Within r2SCAN, Sr2Ga3Ge in Fmmm is found to have a density of 5.02 g/cm3, a ΔE vs. competing phases of -15 meV per atom, a cohesive energy per atom of 3.31 eV per atom and an electronic density of states at the Fermi level N(E_F) of 0.22 per eV per atom.
Within HSE06, La3BiSe3 in P213 is found to have a calculated VBM–CBM gap of 1.3 eV.
Within r2SCAN+rVV10, SiOS3 in R-3 is found to have a magnetic moment per atom of 0.0 μ_B/atom.
Within r2SCAN, magnesium hexafluorostannate in R-3 is found to have a ΔH_f of -3.2 eV per atom.
Within r2SCAN+rVV10, 3R-moly disulfide in R3m is found to have a hydrogenic acceptor level depth E_A − E_V of 81.5 meV, an effective Bohr radius of a hydrogenic acceptor of 8.0 angstrom and an effective static dielectric constant seen by a point charge of 11.3.
Ti4SiBi2 in I4/mcm was studied in r2SCAN, where its ΔH_f equals -0.5 eV per atom.
Within r2SCAN+rVV10, MgB4 in C2/m is found to have a density of 2.53 g/cm3, a ΔE vs. competing phases of 15 meV per atom, a cohesive energy per atom of 5.56 eV per atom and an electronic density of states at the Fermi level N(E_F) of 0.02 per eV per atom. Experiment gives MgB4 (Pnma) a density of 2.495 g/cm³ (pycnometry).
Within r2SCAN, the (10-10) surface of Pd5Tl3 in P-3m1 (remark: perhaps lowered by a distortion) is found to have a surface energy σ of 0.8 J/m2.
KAcS2 in R-3m was studied in HSE06, where its calculated VBM–CBM gap equals 3.8 eV.
Within HSE06, half-Heusler HoPdSb (remark: 4f levels left out) is found to have a calculated direct band gap of 1.31 eV and a calculated E_g (with SOC) of 0.37 eV.
Within r2SCAN+U, ZnFe5O9 in P21/c is found to have a shear modulus of elasticity of 83 GPa and a Young's modulus of elasticity of 219 GPa.
La3CBi in Pm-3m was studied in r2SCAN+rVV10, where its density equals 7.54 g/cm3, its ΔE vs. competing phases equals 18 meV per atom, its cohesive energy per atom equals 5.24 eV per atom and its electronic density of states at the Fermi level N(E_F) equals 0.73 per eV per atom.
Be11Al2Si11P24 in P1 (non-spin-polarized) was studied in LAK, where its ΔH_f equals -0.5 eV per atom.
a (110)-oriented Ca6Sn2O surface in Fm-3m was studied in r2SCAN, where its surface energy σ equals 0.7 J/m2.
Li6ZnGeSi2Te2Se8 in C2 was studied in r2SCAN+rVV10, where its magnetic moment per atom equals 0.0 μ_B/atom.
NbRh5P in P4/mmm was studied in r2SCAN, where its density equals 10.62 g/cm3, its ΔE vs. competing phases equals 5 meV per atom, its cohesive energy per atom equals 5.98 eV per atom and its electronic density of states at the Fermi level N(E_F) equals 0.71 per eV per atom.
NaSb(PO4)2 in C2/m was studied in r2SCAN, where its ΔH_f equals -2.1 eV per atom.
The neutral point defect V_N in CeMgZr3N6 in Cmc21 (N-rich chemical potentials) was studied in r2SCAN, where its E_form equals 1.5 eV.
Within r2SCAN, Li3As in P63/mmc is found to have a calculated direct band gap of 2.38 eV.
defect chalcopyrite CdAl2Te4 in I-4 was studied in r2SCAN+rVV10, where its density equals 4.96 g/cm3, its ΔE vs. competing phases equals -25 meV per atom and its cohesive energy per atom equals 3.23 eV per atom. Measurements on it find a density of 5.1 g/cm³ (defect chalcopyrite, structure assignment uncertain).
Lu7Zr8N16 in R-3m was studied in PBEsol, where its bulk modulus B_0 equals 212 GPa.
Within HSE06, AgNiVO4 in P4122 is found to have a calculated direct band gap of 2.90 eV.
Lu2CuO4 in I4/mmm was studied in r2SCAN+U, where its atomic volume equals 12 Å³ per atom.
Within r2SCAN, ordered GaSb0.2As0.8 in I-4 is found to have a magnetic moment per atom of 0.0 μ_B/atom.